First-principles data

1. monoclinic AgCdPt3 (P2/m): WC (remark: doubtful: it includes the strain energy of another functional's geometry) formation energy referenced to the R-3m phases of Pt3Ag2 and Pt3Cd2 -40.25 meV atom⁻¹
2. monoclinic AgCd3Pt6 (Pm): WC (remark: doubtful: it includes the strain energy of another functional's geometry) formation energy referenced to the R-3m phases of Pt3Ag2 and Pt3Cd2 -18.32 meV atom⁻¹